[BEEF-vdW on rescaled rev-vdW-DF2 geometries] single bromine solute atom on a substitutional site 2.2 Å below the (110) surface of tantalum (remark: the same calculation in rev-vdW-DF2 missed its lab check on pure metals): substitutional formation energy E_f (μ_Br from gaseous HBr minus 1/2 H2, μ_Ta from bulk solid Ta) = 3.01 eV, E_segr from a like site at 4.6 Å depth to this site (negative if exothermic) = 0.41 eV
[transition-state theory on rev-vdW-DF2//r²SCAN+rVV10] Cu (110), bare, reaction HfCl4 → HfCl3* + Cl*, in-plane cell area 1.08 nm², pressure of the gas 10 Pa (remark: this method missed its lab check on sticking probabilities; the product can fall back, so it assumes a further step that takes 1 s; the saddle may be that of another motion): log10 of the net turnover frequency in s⁻¹ at 150 °C, neglecting competing reactions = -3.9, log10 of the net turnover frequency in s⁻¹ at 250 °C, neglecting competing reactions = -2.9, log10 of the net turnover frequency in s⁻¹ at 350 °C, neglecting competing reactions = -2.4, log10 of the net turnover frequency in s⁻¹ at 450 °C, neglecting competing reactions = -3.4
[r2SCAN meta-GGA] extra zinc atom in a bond-switched, ordinary-density glassy SiO2 model, charge state 0, averaged over the lowest-energy site in each cell (remark: not checked against measurements; the glass is a bond-switching model): solution energy referenced to bulk Zn = 1.39 eV, solution energy relative to an isolated Zn atom = -0.08 eV
[HSE06 hybrid DFT] CaF2 (Fm-3m), Na on Ca's site, in its lowest form at each charge (remark: not checked against measurements): relaxation volume in charge state -1 with the Fermi level at the valence band maximum = 4.6 Å3, defect relaxation volume in charge state -1 at E_F = E_CBM = -7.5 Å3, dE_f/dε_∥ ((001) biaxial strain, tension positive, charge state -1, E_F = E_VBM) = -36 meV/%, first derivative of the defect formation energy with respect to tensile strain, [110] uniaxial stress, q = -1, Fermi level pinned at the top of the valence band = -9 meV/%
[r²SCAN on r²SCAN+rVV10 geometries] β-Si3N4(0001) with 6.0 NH2 and 6.0 NH per nm², surface N atom (bonded to H and Si, and to Hf of the adsorbate; level with the adsorbate-free surface's top heavy atom) beside the adsorbed product of the step N-H* + N-HfCl3* → (N)2HfCl2* + HCl (earlier: HfCl4 binds at N-H and loses Cl as HCl), coverage 0.67 per nm² (remark: the product may have lower forms): ground-state q_Bader(N) = -1.72 e, Bader charge of N with the core hole (hole charge included) = -1.43 e
[scalar-relativistic r²SCAN] Ne–Ta pair (neutral atoms, isolated), lowest-lying state found, taken as positive with the positive pole at Ta: permanent dipole moment (PDM) at R = 0.6 Å = -5.19 D, permanent dipole moment (PDM) at R = 0.7 Å = -2.55 D, permanent dipole moment (PDM) at R = 0.8 Å = -2.46 D, permanent dipole moment (PDM) at R = 0.9 Å = -2.74 D, permanent dipole moment (PDM) at R = 1 Å = -2.63 D, permanent dipole moment (PDM) at R = 1.1 Å = -2.33 D
[r²SCAN+rVV10] In2S3 analogue of monolayer α-In2Se3, at -1% biaxial strain, uniform polarization reversal at fixed lattice, starting with the fourfold metal below and sixfold above, s is the path length over all atoms (remark: not checked against measurements): electrostatic potential difference at s = 5.61 Å (top vacuum minus bottom vacuum) = 1.66 V
[scalar-relativistic PBE0] an isolated pair of neutral Rh and Bi atoms, lowest electronic state found, head-on collision, by centre-of-mass energy (remark: not checked against measurements; lacks spin-orbit coupling, which matters here): internuclear separation at closest approach for E = 1 eV = 2.001 Å, internuclear separation at closest approach for E = 3 eV = 1.908 Å, internuclear separation at closest approach for E = 10 eV = 1.743 Å, internuclear separation at closest approach for E = 30 eV = 1.537 Å, internuclear separation at closest approach for E = 100 eV = 1.269 Å
[r²SCAN ΔSCF on r²SCAN+rVV10 geometries] CH3-terminated amorphous SiO2 (4.1 Si-CH3 nm⁻²), F atom (bonded to Si of the surface) of reacted NF3 (split into CH3F2N (with CH3 from the slab, with no bond to the surface) and F (on Si)), surface concentration Γ = 0.69 nm⁻² (remark: not checked against measurements; one small patch, and a learned potential made the glass; other products may be lower): F 1s binding energy shift relative to F bonded to N in gas-phase NF3 = -2.86 eV, initial-state component of the F 1s binding energy shift with respect to F bound to N in gaseous NF3 = -2.32 eV, F 1s final-state shift (screening part only) vs. N-bonded F in NF3(g) = -0.54 eV
[a collision-limit estimate on ωB97M-V//PBE0-D3(BJ)] gas-phase reaction ZnMe(CF3) → ZnMe + CF3 (remark: not checked against measurements): log₁₀ of the upper-bound high-pressure-limit rate coefficient in s⁻¹ at 200 °C = -16.9, log₁₀ of the upper-bound high-pressure-limit rate coefficient in s⁻¹ at 300 °C = -10.8, log₁₀ of the upper-bound high-pressure-limit rate coefficient in s⁻¹ at 400 °C = -6.5
[transition-state theory on rev-vdW-DF2//r²SCAN+rVV10] amorphous Al2O3 with 7.2 OH per nm², MoO2Cl2 adsorbed on a full inhibitor layer of tris(dimethylamino)(methyl)silane (bound by SiMe(NMe2)3 + H* → SiC5H15N2* + C2H7N; 1.8 per nm²), less one molecule per cell,, 1.11 nm² cell, gas at 10 Pa (remark: not checked against measurements; one patch of a glass that a learned potential made; the slab has a lower form; with estimated vibrations): log10 θ_eq of the intact molecule at 400 °C, neglecting reactions = -4.8
[r²SCAN+rVV10 on rescaled r²SCAN geometries] cubic ScAl (Pm-3m), one H atom captured by the Al monovacancy, H adjacent to 1 Al and 4 Sc, including the cost of creating the Al vacancy, relative to gas-phase H2 and pure aluminum (remark: not checked against measurements): dissolution energy neglecting zero-point vibrations = 1.03 eV, solution energy including r2SCAN zero-point energy = 1.05 eV
[rev-vdW-DF2//r²SCAN+rVV10] bare Mo(100) following sulfur adsorption, 5.1 × 10¹⁴ cm⁻² S added, reaction S(g) → S(surface), lateral cell area of 0.79 nm² (remark: r2SCAN+rVV10 missed its lab check; r2SCAN+rVV10's magnetism here may be an artefact): mean differential reaction energy over the range from zero to this coverage = -6.76 eV
[r²SCAN+rVV10] one Ni atom on suspended single-layer 1H-WSe2 containing one W vacancy (remark: this method missed its lab check; the saddle is unconfirmed): transition-state energy for penetration relative to the free atom = -6.65 eV, formation energy of the pass-through transition state, referenced to bulk Ni = -1.80 eV, relative energy of the pass-through transition state (zero: adatom on pristine sheet) = -4.05 eV
[PBEsol on rescaled r²SCAN geometries] cubic W (Im-3m), unsupported Ø 0.94 nm nanowire with [111] axial orientation, made, 12 atoms per unit cell: Fermi-level DOS per atom = 0.999 states/(eV atom)
[HSE06 hybrid DFT] Cr_Mo-V_Se defect pair in a free-standing 2H-MoSe2 monolayer (remark: the spin is unsure; may be a broken-symmetry spin state; such sites, shapes and spins missed their lab check): net spin polarization N_↑ − N_↓ in the +1 charge state = 3 μB